[DFT (r2SCAN)] Gd2Ir2Cu (space group #71): nearest neighbours (Ir–Cu) = 2.59 Å, nearest neighbours (Gd–Ir) = 2.88 Å
[r2SCAN+rVV10] Sr3Se2I2 (space group #12): nearest neighbours (Sr–Se) = 3.04 Å, nearest neighbours (Sr–I) = 3.35 Å
[DFT (r2SCAN)] HfTiMoAu (space group P4mm): nearest neighbours (Ti–Mo) = 2.72 Å, nearest neighbours (Hf–Mo) = 2.83 Å, nearest neighbours (Ti–Au) = 2.87 Å
[DFT (r2SCAN)] SrWO2N (space group P1): nearest neighbours (W–N) = 1.85 Å, nearest neighbours (W–O) = 1.93 Å, nearest neighbours (Sr–O) = 2.70 Å
[DFT (r2SCAN)] YTiSb (space group #129): nearest neighbours (Ti–Sb) = 2.89 Å, nearest neighbours (Y–Sb) = 3.08 Å
[DFT (r2SCAN)] La4IrSn2 (space group #12): nearest neighbours (La–Ir) = 2.74 Å, nearest neighbours (Sn–Sn) = 3.01 Å
[DFT (r2SCAN)] CuAu14Si (space group #38): nearest neighbours (Au–Si) = 2.53 Å, nearest neighbours (Cu–Au) = 2.77 Å, nearest neighbours (Au–Au) = 2.82 Å
[DFT (r2SCAN)] Mo3Rh3Pt2 (space group Pmmm): nearest neighbours (Mo–Mo) = 2.70 Å, nearest neighbours (Rh–Pt) = 2.71 Å, nearest neighbours (Mo–Rh) = 2.72 Å
[r2SCAN+U] CuMg14MnO16 (space group #47): nearest neighbours (Mg–O) = 2.06 Å, nearest neighbours (Mn–O) = 2.07 Å, nearest neighbours (Cu–O) = 2.10 Å
[DFT (r2SCAN)] Pd7GaGe2 (space group I4/mmm): nearest neighbours (Pd–Ge) = 2.48 Å, nearest neighbours (Pd–Ga) = 2.75 Å, nearest neighbours (Pd–Pd) = 2.75 Å
[DFT (r2SCAN)] FrCuInF6 (space group #74): nearest neighbours (Cu–F) = 1.88 Å, nearest neighbours (In–F) = 2.06 Å, nearest neighbours (Fr–F) = 3.23 Å
[DFT (r2SCAN)] SrInSn2 (space group #123): nearest neighbours (Sn–Sn) = 2.91 Å, nearest neighbours (In–Sn) = 3.23 Å, nearest neighbours (Sr–In) = 3.55 Å
[DFT (r2SCAN)] Ca3Ir8B6 (space group #69): nearest neighbours (Ir–B) = 2.12 Å, nearest neighbours (Ca–B) = 2.97 Å, nearest neighbours (Ca–Ca) = 3.06 Å
[r2SCAN+rVV10] C26H34N4 (space group P-1): nearest neighbours (C–H) = 1.08 Å, nearest neighbours (C–C) = 1.37 Å, nearest neighbours (C–N) = 1.45 Å
[DFT (r2SCAN)] Cr2Pd5Pt5 (space group #12): nearest neighbours (Cr–Pt) = 2.71 Å, nearest neighbours (Cr–Pd) = 2.72 Å, nearest neighbours (Pd–Pt) = 2.72 Å, nearest neighbours (Pt–Pt) = 2.72 Å
[DFT (r2SCAN)] BaRu2BP (space group #107): nearest neighbours (Ru–B) = 2.12 Å, nearest neighbours (Ru–P) = 2.28 Å, nearest neighbours (Ba–P) = 3.44 Å
[r2SCAN+rVV10] LiMnPa2Se6 (space group #146): nearest neighbours (Mn–Se) = 2.67 Å, nearest neighbours (Li–Se) = 2.68 Å, nearest neighbours (Pa–Se) = 2.77 Å
[DFT (r2SCAN)] Sr2PtAu3 (space group #25): nearest neighbours (Pt–Au) = 2.66 Å, nearest neighbours (Au–Au) = 2.72 Å, nearest neighbours (Sr–Au) = 3.26 Å, nearest neighbours (Sr–Pt) = 3.26 Å
[DFT (r2SCAN)] CaThN2 (space group #141): nearest neighbours (Th–N) = 2.45 Å, nearest neighbours (Ca–N) = 2.52 Å
[DFT (r2SCAN)] Mg3Pd4Au (space group #47): nearest neighbours (Mg–Pd) = 2.69 Å, nearest neighbours (Pd–Au) = 2.76 Å
[DFT (r2SCAN)] K2ReF7 (space group #15): nearest neighbours (Re–F) = 1.93 Å, nearest neighbours (K–F) = 2.63 Å
[r2SCAN+rVV10] NaAt (sodium astatide) (space group #225): nearest neighbours (Na–At) = 3.29 Å
[r2SCAN+rVV10] NaTl3Ce2Se6 (space group C2/m): nearest neighbours (Ce–Se) = 2.84 Å, nearest neighbours (Na–Se) = 3.00 Å, nearest neighbours (Tl–Se) = 3.21 Å
[r2SCAN+U+rVV10] CrBr2·2H2O (space group #12): nearest neighbours (O–H) = 0.98 Å, nearest neighbours (Cr–O) = 2.02 Å, nearest neighbours (H–Br) = 2.31 Å